First-principles data

We ran PBE+D3(BJ) on TaVS<sub>2</sub>Se<sub>2</sub> (P3m1) (on the lattice of TaMoS2Se2) and found that its magnetic moment per atom is 0.2 μB per atom. We ran MACE-MPA-0 (machine-learned potential) on γ-titanium aluminide (P4/mmm) (-1.2% biaxial strain in the (100) plane) and found that its lowest zone-center optical phonon frequency (negative if imaginary) is 237.5 cm^-1. We ran PBE+D3(BJ) on Hg<sub>3</sub>S<sub>2</sub>Te (C2) and found that its minimum distance from Hg to its nearest neighbors is 2.383 angstrom and its maximum first-shell Hg–neighbour separation r<sub>max</sub> is 2.463 angstrom. When TbMnSi<sub>2</sub> (Pnma) is calculated with PBE, the formation energy is -0.5 eV per atom. We ran PBEsol on TiTa<sub>5</sub>C<sub>6</sub> (P-3m1) and found that its formation energy is -0.7 eV per atom. We ran rSCAN on Pd (Fm-3m) and found that its density of electronic states g(E) within roughly 0.2 eV on either side of the Fermi level is 2.069 states/eV per atom and its ⟨v<sub>F</sub>⟩ is 2.909 10⁵ m/s. We ran r2SCAN on Mg<sub>2</sub>Cd<sub>3</sub>Te<sub>5</sub> (R3m) (+1% uniaxial strain along [0001]) and found that its electron band mass is 0.13 m0. We ran PBE on W<sub>3</sub>Nb<sub>2</sub> (Fmmm) and found that its cell volume per atom is 17 Å³/atom.